Simulation summary

Within DFT (LDA), a (1 0 1) slab of tetragonal AgPbSeF (P4/nmm) (slab thickness = 11.2 Å) is found to have an ionization potential of 5.32 eV.